DFT results

## α-cristobalite SiO2(101) slab with single (Q3) silanols at a coverage of 4.9 nm⁻², O atom (in Cl2HO3Si; bonded to O and Si) of the adsorbed product of the step O-SiHCl2* + O3 → O-SiCl2(OOOH)* (earlier: SiHCl3 binds at O-H and loses Cl as HCl), θ = 0.61 nm⁻²
r2SCAN on r2SCAN+rVV10 geometries results
remark: the product may have lower forms
Bader atomic charge q(O) in the electronic ground state: -0.84 e
Bader charge of O with the core hole (hole charge included): -0.48 e
Bader electrons gained by the adsorbate upon core-hole creation (overestimates the charge transfer): 0.10

## baddeleyite-type HfO2, Ag substituting for Hf (Ag(Hf)), charge -2, spin 1/2, about C1 symmetry, nucleus: Hf with 7 O at 1.97 to 2.25 Å, 3.82 Å from the atom with the most spin
DD-PBE0 on HSE06 geometries results
Voronoi spin population of the atom: 0.006 electrons